hydroxylated wurtzite ZnO(0001), with 5.6 bridging OH per nm², reaction O-SnBr3* + H2O → O-SnBr2(OH)* + HBr (co-reactant's ligand exchange; following O-H* + SnBr4 → O-SnBr3* + HBr; the grafted Sn is bonded to one O and one OH of the surface), 1.08 nm² cell
functional: r2SCAN+rVV10
remark: this method missed its lab check on barriers; a lower path may exist; other bonds change too; the barrier may be largely the molecule's release from another site; the polar slab has an unscreened field; the products lie above the transition state; the reference surface relaxed to a lower form; the saddle covers only part of the step; the saddle may be that of another motion
activation barrier (from the adsorbed state): 1.15 eV
transition-state energy (relative to the separated reactants): -0.25 eV
overall barrier (largest rise from any state to a later one, desorption included): 2.03 eV

a-HfO2 on a-SiO2, O atom (bonded to 1 O at 1.45 Å, 1 Si at 1.75 Å and 1 Hf at 2.33 Å; bonded to the added O; 1.7 Å into the amorphous SiO2 from the interface) at interstitial O (charge 0; 2.2 Å into the amorphous SiO2 from the interface) in a stack
functional: r2SCAN ΔSCF on HSE06 geometries
remark: atoms' shifts narrowly missed their lab check; one small model of the interface; a final state kept from drawing electrons into an empty level
core-level O 1s binding-energy shift (relative to the same atom without the defect): 1.49 eV

3C-SiC in F-43m, Co on Si's site, 3C polytype, charge -2, spin 3/2, about Td symmetry, nucleus: C with 3 Si at 1.82 Å and 1 Co at 2.02 Å, 2.02 Å from the atom with the most spin, mean of 4 alike
functional: HSE06 hybrid DFT
principal ¹³C hyperfine value (smallest in size): 2.33 MHz
principal ¹³C hyperfine value (middle in size): -3.44 MHz
principal ¹³C hyperfine value (largest in size): -3.44 MHz
core-polarization part of the isotropic ¹³C hyperfine coupling: -1.23 MHz

MoSi2 in I4/mmm, Cd migration by the interstitial mechanism
functional: RPBE on r2SCAN geometries
remark: not checked against measurements; a lower, disordered structure isn't counted
migration barrier (within the (001) plane): 1.11 eV
upper bound on the migration barrier (in all three dimensions): 3.22 eV

the gas-phase abstraction RhH(CO)4 + F → Rh(CO)4 + HF
functional: ωB97M-V//ωB97X-D3(BJ)
remark: this method missed its lab check on activation energies
activation enthalpy at 298 K (from separated reactants, doublet path): -118.2 kJ/mol

indium gallium oxide (amorphous, 1 In per 2 Ga), In atom (bonded to 6 O; to 5 O without the defect; 3.51 Å from the defect) at an O vacancy (charge +2; the missing O was bonded to 1 In and 3 Ga; nearest metals Ga at 1.8 Å, Ga at 2.3 Å, In at 2.8 Å, Ga at 3.2 Å and Ga at 3.5 Å)
functional: HSE06 on r2SCAN geometries
remark: such values missed their lab check, which had only other elements; a learned potential made the glass
quadrupole coupling C_Q of ¹¹⁵In: -374 MHz

GaAlAs2 (P-4m2) with S on 6.25% of the As sites (1.4×10²¹ cm⁻³), ordered alloy, periodic array of neutral dopants, at the undoped r2SCAN lattice, no spin-orbit coupling
functional: r2SCAN meta-GGA
remark: not checked against measurements
band velocity relative to the undoped band's (corrected for the array's band folding, at the Fermi surface): 0.95
spectral weight kept by the unfolded band (at the Fermi surface): 90 %
share of the band on S (at the Fermi surface): 5.2 %
share of the band on the replaced atom before doping (at the Fermi surface): 2.5 %

cubic cadmium(II) telluride, platinum at an interstitial site (Pt(i)), chemical potentials referenced to the elemental phases
functional: HSE06 hybrid DFT
remark: a lower state may be missing; a hybrid suits this metal reservoir poorly; not checked against measurements
formation energy with Fermi level in mid gap: 1.21 eV
most stable charge with Fermi level in mid gap: 0.00 e
formation energy with Fermi level at valence band top (charge +1): 0.82 eV
formation energy with Fermi level at valence band top (charge 0): 1.21 eV